With RPBE on r2SCAN geometries, we obtain for dissolved In in W2C [P-31m] (rich limits set by the pure elements or spontaneous vacancies, ignoring other compounds) (remark: the same calculation in r2SCAN missed its lab check; this route is in doubt) an equilibrium activation energy of diffusion by W vacancies, from its most stable site (W-rich) of 4.08 eV and an equilibrium activation energy of diffusion by W vacancies, from its most stable site (C-rich) of 4.02 eV.